| Formula | Symmetry | Case | Functional | Result |
|---|---|---|---|---|
| Ba5Ag2Sn | Fmmm | - | HSE06 hybrid DFT | N(E) within ~0.4 eV of E_F 0.751 states/eV per atom |
| InAl5As6(100) | C2, #5 | film 12.2 angstroms in thickness | r2SCAN meta-GGA | calculated band gap 1.40 eV |